Computed values

GaAs (gallium monoarsenide), Ag_Ga, net spin 1 μB at charge -1 and 0 μB at charge -2 by DD-r2SCAN -> ΔQ in the one-dimensional configuration coordinate diagram (-1/-2) 1.96 amu^½ Å, largest single-atom relaxation between charge states -1 and -2 0.07 Å
monoclinic HfO2 (space group P21/c), Ba on Hf's site next to F on O's site, on the O site with 3 Hf neighbours at a mean 2.08 Å, net spin 0 μB at charge +1 and 1 μB at charge 0 by DFT-HSE06 (remark: one charge is never the lowest (negative U)) -> ΔQ in the one-dimensional configuration coordinate diagram (+1/0) 4.88 amu^½ Å, largest single-atom relaxation between charge states +1 and 0 0.47 Å
GaN (gallium mononitride), (As_N–B_Ga) defect complex, net spin 1 μB at charge +1 and 0 μB at charge 0 by DFT-r2SCAN -> ΔQ in the one-dimensional configuration coordinate diagram (+1/0) 1.04 amu^½ Å, largest single-atom relaxation between charge states +1 and 0 0.12 Å
β-gallia, (Li_Ga–Va_O) defect complex, on the Ga site with 6 O neighbours at a mean 2.00 Å and the O site with 3 Ga neighbours at a mean 1.87 Å, net spin 1 μB at charge -1 and 0 μB at charge -2, in a metastable form at charge -1 by DFT-HSE06 (remark: one charge is never the lowest (negative U)) -> ΔQ in the one-dimensional configuration coordinate diagram (-1/-2) 3.28 amu^½ Å, largest single-atom relaxation between charge states -1 and -2 0.24 Å
4H-carborundum, (Sc_Si–Va_C) defect complex, on the hexagonal site of C and the quasi-cubic site of Si, net spin 0 μB at charge +1 and 1 μB at charge 0 by DFT-r2SCAN -> ΔQ in the one-dimensional configuration coordinate diagram (+1/0) 1.32 amu^½ Å, largest single-atom relaxation between charge states +1 and 0 0.12 Å
diamond cubic Si (space group Fd-3m), Ge on Si's site next to Zn on Si's site, net spin 2 μB at charge 0 and 1 μB at charge -1 by DFT-HSE06 (remark: the spin is unsure) -> ΔQ in the one-dimensional configuration coordinate diagram (0/-1) 1.34 amu^½ Å, largest single-atom relaxation between charge states 0 and -1 0.08 Å